Computed values

Calculations on Co(C₆H₆O₂N₄S)₂(NO₃)₂ [P-1] with r2SCAN (remark: the magnetic order is undecided) yield a magnetic moment per atom of 0.06 μB/atom.
With r2SCAN, we obtain for the calcium zinc arsenide CaZn₂As₂ [P-3m1] a magnetic moment per atom of 0.00 μB/atom.
Calculations on the hafnium titanium nitride HfTi₂N₂ [R-3m] with r2SCAN yield a magnetic moment per atom of 0.00 μB/atom.
Calculations on the lanthanum magnesium palladium oxide La₂MgPdO₆ [P2₁/c] with r2SCAN yield a magnetic moment per atom of 0.00 μB/atom.
With r2SCAN, we obtain for Sc₅Ag₃ intermetallic [P4/mmm] (remark: the magnetic order is undecided) a magnetic moment per atom of 0.00 μB/atom.
Calculations on NiGaCrO4 [P4122] with r2SCAN+U yield a magnetic moment per atom of 0.00 μB/atom.
Calculations on the yttrium zirconium nitride Y₃Zr₂N₄ [C2/m] with r2SCAN yield a magnetic moment per atom of 0.00 μB/atom.
Calculations on In₃SbTe₃ [I4₁32] with r2SCAN+rVV10 yield a magnetic moment per atom of 0.00 μB/atom.